compound; symmetry; functional; remark; excess enthalpy over a mechanical mixture of R3 CaZn₂TeO₆ and R3 CaCd₂TeO₆ [meV/atom]
CaCdO₆TeZn; #146; WC; doubtful: it includes the strain energy of another functional's geometry; 30.24